With DFT (r2SCAN), we obtain for SrYSe2F (P4/nmm) a valence-band separation E_v1 − E_v2 of 0.00 eV.
With DFT (r2SCAN), we obtain for TiPtAu (P4/nmm) a mean Bader atomic volume of titanium of 9.3 Å3, a mean Bader atomic volume of platinum of 19.4 Å3 and a mean Bader atomic volume of gold of 19.9 Å3.
With r2SCAN+rVV10, we obtain for Pb5SnS6 (C2/m) a ΔE_hull of 19 meV atom⁻¹, an E_coh of 3.75 eV atom⁻¹, a D_calc of 7.20 g/cm^3 and a formation energy with SOC of -0.529 eV atom⁻¹.
With r2SCAN+U, we obtain for CuTi(PO4)2 (P1) a shortest P–O bond length of 1.48 Å, a shortest Ti–O bond length of 1.85 Å and a shortest Cu–O bond length of 1.90 Å.
With DFT (r2SCAN), we obtain for MgSc2SnO6 (R3) a mean Bader atomic volume of magnesium of 4.8 Å3, a mean Bader atomic volume of scandium of 8.5 Å3, a mean Bader atomic volume of tin of 10.1 Å3 and a mean Bader atomic volume of oxygen of 13.8 Å3.
With r2SCAN+U, we obtain for KBaMnO4 (Pnma) a dE_g/dP of 10.7 meV/GPa, a calculated volumetric deformation potential of the energy gap of -0.58 eV, a d ln M/d ln V of 0.10 and a bulk modulus of 53.7 GPa.
With DFT (r2SCAN), we obtain for LuInF6 (Fm-3m) a 5p-projected electron count per In site in the occupied bands of 0.5, an In 5p-band center vs. VBM (occupied states) of -3.21 eV, a 2p-projected electron count per F site in the occupied bands of 5.6 and a F 2p-band center vs. VBM (occupied states) of -1.99 eV.
With DFT (r2SCAN), we obtain for BaAg2Au (R-3m) an ε_2^inter(3 eV) of 5.0 and an ε_2^inter(5 eV) of 5.7.
With r2SCAN+rVV10, we obtain for BiSb2 (P-3m1) a PDOS(E_F) of bismuth 6s orbitals per eV per atom of Bi of 0.010, a PDOS(E_F) of bismuth 6p orbitals per eV per atom of Bi of 0.082, a PDOS(E_F) of antimony 5s orbitals per eV per atom of Sb of 0.019 and a PDOS(E_F) of antimony 5p orbitals per eV per atom of Sb of 0.064.
With DFT (r2SCAN), we obtain for La3CoIn (C2/m) a Re(ε) at 633 nm of -2.2 and an imaginary relative permittivity (2nk) at 633 nm of 24.
Calculations on SrYNi10 (Pmmm) with DFT (r2SCAN) yield a PDOS(E_F) of strontium 4d orbitals per eV per atom of Sr of 0.20, a PDOS(E_F) of yttrium 4d orbitals per eV per atom of Y of 0.24 and a PDOS(E_F) of nickel 3d orbitals per eV per atom of Ni of 0.75.
Calculations on tellurium disulfide (TeS2) (C2) with r2SCAN+rVV10 yield a mean Bader atomic volume of tellurium of 31.8 Å3 and a mean Bader atomic volume of sulfur of 24.5 Å3.